compound  space group  system  functional  volume [Å³/atom]
Ta2WMoSi8  Cmm2  -1% biaxial strain in the (100) plane  MACE-MPA-0 (machine-learned potential)  13.7
N6Nb3TaV2  P3m1, no. 156  biaxially strained by -0.75% in the (0001) plane  MACE-MPA-0 (machine-learned potential)  10.1
As2Ga5Sb3  R3m, no. 160  uniaxial strain ∥ [0001]: -3%  r²SCAN+D3(BJ)  25.6
AlCoRuSn  P4mm, no. 99  -  MACE-MPA-0 (machine-learned potential)  14.3